{"compound": "gallium zinc oxide (amorphous, 1 Ga per 5 Zn)", "system": "O atom (bonded to 1 Ga and 3 Zn; 2.84 Å from the defect) at an O vacancy holding two H (charge 0; as two H on metals; the missing O was bonded to 2 Ga and 1 Zn; nearest metals Ga at 1.7 Å, Zn at 1.9 Å, Ga at 2.9 Å, Zn at 3.4 Å and Zn at 3.6 Å)", "method": "DFT (r2SCAN)", "remark": "such values missed their lab check; a learned potential made the glass; includes a lasting rearrangement of the glass", "¹⁷O QCC (C_Q) [MHz]": 2.75, "electric field gradient asymmetry parameter": 0.58}
{"compound": "gaseous SnI", "system": "name: tin monoiodide", "method": "binary-encounter-Bethe (BEB) theory on Hartree-Fock orbitals with an ωB97M-V threshold", "remark": "not checked against measurements", "total EI cross section (8 eV) [Å²]": 0.271, "total EI cross section (10 eV) [Å²]": 0.846, "total EI cross section (12 eV) [Å²]": 2.40, "total EI cross section (15 eV) [Å²]": 4.54, "total EI cross section (20 eV) [Å²]": 7.18, "total EI cross section (30 eV) [Å²]": 9.69}
{"compound": "amorphous mixed oxide of indium, gallium and zinc in the atomic proportions 10:1:1", "system": "In atom (bonded to 5 O; 3.42 Å from the defect) at interstitial H (charge +1; as a hydroxyl; nearest metals Ga at 2.4 Å, In at 2.6 Å, In at 2.9 Å, In at 3.1 Å and In at 3.3 Å)", "method": "HSE06 on r²SCAN geometries", "remark": "such values missed their lab check, which had only other elements; a learned potential made the glass; includes a lasting rearrangement of the glass", "¹¹⁵In C_Q [MHz]": 310}
{"compound": "N3≡Ga• dangling bond near the SiO₂/GaN polar-face interfaces", "system": "0.7 Å into the GaN from interface 1, the Ga face, (0001), of GaN against SiO2, total charge 0, reaction: among the atoms of Ga• + HF, a step that breaks Ga-O, Ga-F, Ga-O and O-H and forms Ga-F and H-H", "method": "r²SCAN + transition-state theory with a kT/h prefactor", "remark": "one path at one site in one model; a more direct path may be much lower; may include a change elsewhere in the stack; more than one step, with one saddle converged; not checked against measurements", "common logarithm of the zero-point-corrected back-reaction rate in s⁻¹ at 125 °C": 3.9, "common logarithm of the zero-point-corrected back-reaction rate in s⁻¹ at 400 °C": 7.8}